DFT results

The band of the antisymmetric deformation of CH3 bonded to N (4 modes per cell) at the reacting site after the step SiMe3(NMe2) → SiMe3* + NMe2* on bare Al(111) (1.1 nm² cell) was studied in PBEsol (remark: not checked against measurements; the product may have lower forms), where its infrared intensity (per cell, field normal to the surface) equals 3.3 km/mol. Within PBEsol, the band of the bend of OH bonded to Si (one mode per cell) at the reacting site before the step O-H* + (O)2MoCl3* → (O)3MoCl2* + HCl (earlier: MoCl5 binds at O-H and loses Cl as HCl, then the grafted group loses Cl as HCl to another O-H) on amorphous SiO2 with a surface OH density of 4.1 nm⁻² (1.5 nm² supercell) (remark: not checked against measurements; one small patch, and a learned potential made the glass) is found to have an infrared intensity (per cell, field normal to the surface) of 23 km/mol. The band of the antisymmetric deformation of CH3 bonded to two Rh (the lower in wavenumber of 2 such; one mode per cell) at the reacting site after the step AlMe3 → AlMe2* + Me* on adsorbate-free Rh(111) (1.0 nm² supercell) was studied in PBEsol (remark: not checked against measurements; the product may have lower forms), where its infrared intensity (per cell, field normal to the surface) equals 0.2 km/mol. Within rev-vdW-DF2, the band of the symmetric N-H stretch of weakly hydrogen-bonded NH2 bonded to Si (5 modes per cell) at the reacting site before the step Ru(dmbd)(CO)3 → Ru(dmbd)(CO)2* + CO (dmbd = 2,3-dimethylbutadiene) on NH2/NH-terminated β-Si3N4(0001) (6.0 NH2 nm⁻², 6.0 NH nm⁻²) (1.5 nm² supercell) (remark: not checked against measurements) is found to have an infrared intensity (per cell, field normal to the surface) of 0.2 km/mol. Within PBEsol, the band of the antisymmetric deformation of CH3 bonded to C (2 modes per cell) at the reacting site after the step O-SiMe3* + ZnEt2 → O-ZnEt* + SiMe3Et (earlier: SiMe3(NMe2) binds at O-H and loses NMe2 as HNMe2) on α-Al2O3(0001) (hydroxylated, bridging OH: 15.3 nm⁻²) (1.4 nm² supercell) (remark: not checked against measurements; another conformer than in r2SCAN+rVV10; the product may have lower forms) is found to have an infrared intensity (per cell, field normal to the surface) of 1.6 km/mol. The band of the rock of CH3 bonded to Al (mixed with the rock of CH3 bonded to Al and Ru; the lower in wavenumber of 2 such; one mode per cell) at the reacting site after the step AlMe3 → AlMe2* + Me* on Ru(0001), with a quarter layer of O in hcp hollows (2×2) (1.0 nm² supercell) was studied in rev-vdW-DF2 (remark: not checked against measurements; the product may have lower forms), where its infrared intensity (per cell, field normal to the surface) equals 0.0 km/mol. Within PBEsol, the band of the Al-O stretch of O bonded to Al and Hf (mixed with the Hf-O stretch of O bonded to Al and Hf; one mode per cell) at the reacting site after the step O-H* + HfCl4 → O-HfCl3* + HCl on AlN(10-10) passivated with one OH group on every outermost Al and one H atom on every outermost N (0.9 nm² supercell) (remark: not checked against measurements; the product may have lower forms) is found to have an infrared intensity (per cell, field normal to the surface) of 170 km/mol. The band of the antisymmetric deformation of CH3 bonded to Si (mixed with the umbrella of CH3 bonded to N; 7 modes per cell) at the reacting site after the step SiMe3(NMe2) → SiMe3* + NMe2* on adsorbate-free Au(111) (1.2 nm² supercell) was studied in rev-vdW-DF2 (remark: not checked against measurements; the real surface's full reconstruction is left out; the product may have lower forms), where its infrared intensity (per cell, field normal to the surface) equals 3.2 km/mol. The band of the Ge-N stretch of N bonded to two C and Ge (one mode per cell) at the reacting site after the step SiMe3(NMe2) → SiMe3* + NMe2* on p(2×2) buckled-dimer reconstruction of clean Ge(100) (1.3 nm² supercell) was studied in PBEsol (remark: not checked against measurements; the product may have lower forms), where its infrared intensity (per cell, field normal to the surface) equals 3.6 km/mol. The band of the twist of CH2 bonded to C and Ru (mixed with the rock of CH2 bonded to C and Ru; the higher in wavenumber of 2 such; one mode per cell) at the reacting site after the step Ru(dmbd)(CO)3 → Ru(dmbd)(CO)2* + CO* (dmbd = 2,3-dimethylbutadiene) on adsorbate-free Mo(110) (1.1 nm² supercell) was studied in PBEsol (remark: not checked against measurements; the product may have lower forms), where its infrared intensity (per cell, field normal to the surface) equals 0.1 km/mol. The band of the C-H stretch of CH3 bonded to N (the lower in wavenumber of 2 such; one mode per cell) at the reacting site after the step SiMe3(NMe2) → SiMe3* + NMe2* on adsorbate-free InAs(110) (1.6 nm² supercell) was studied in r2SCAN+rVV10 (remark: not checked against measurements; the product may have lower forms), where its infrared intensity (per cell, field normal to the surface) equals 13 km/mol. Within PBEsol, the band of the Ga-O stretch of OH bonded to Ga (the higher in wavenumber of 2 such; one mode per cell) at the reacting site before the step O-H* + TiCl4 → O-TiCl3* + HCl on amorphous InGaZnO4 with a surface OH density of 6.9 nm⁻² (1.2 nm² supercell) (remark: not checked against measurements; one small patch, and a learned potential made the glass) is found to have an infrared intensity (per cell, field normal to the surface) of 22 km/mol. The band of the bend of SiH bonded to Ge and two Si (2 modes per cell) at the reacting site after the step SiHCl3(g) → SiCl3* + H* (at the two atoms of one dimer (bare Si and bare Ge)) on adsorbate-free Si(001)-(2x1) (2.4 nm² supercell) was studied in r2SCAN+rVV10 (remark: not checked against measurements; the product may have lower forms), where its infrared intensity (per cell, field normal to the surface) equals 0.3 km/mol. Within rev-vdW-DF2, the band of the C-H stretch of CH2 bonded to Al and C (the higher in wavenumber of 2 such; one mode per cell) at the reacting site after the step O-H* + AlEt3 → O-AlEt2* + C2H6 on hydroxylated m-HfO2(-111) with 2.3 terminal and 2.3 bridging OH groups per nm² (1.3 nm² supercell) (remark: not checked against measurements; the product may have lower forms) is found to have an infrared intensity (per cell, field normal to the surface) of 8.8 km/mol. The band of the Si-O stretch of OH bonded to Si (the higher in wavenumber of 2 such; one mode per cell) at the reacting site before the step O-H* + MoO2Cl2 → O-MoO2Cl* + HCl on fully OH-covered Si-face 4H-SiC(0001) surface (one OH on each surface Si) (1.0 nm² supercell) was studied in rev-vdW-DF2 (remark: not checked against measurements; an idealized termination), where its infrared intensity (per cell, field normal to the surface) equals 260 km/mol. Within r2SCAN+rVV10, the band of the bend of GeH bonded to three Si (2 modes per cell) on H-saturated Si0.5Ge0.5(100)-(2×1) with one H per dimerized surface atom (1.2 nm² supercell) (remark: not checked against measurements; one random arrangement of the alloy) is found to have an infrared intensity (per cell, field normal to the surface) of 0.2 km/mol.